{"formula": "BaCuZnPTe", "sg": "Pnma", "xc": "HSE06+D3", "volume [Å³/atom]": 22.3}
{"formula": "Nb8Mo2Co2Pt3", "sg": "#6", "xc": "DFT-r2SCAN", "volume [Å³/atom]": 16.1}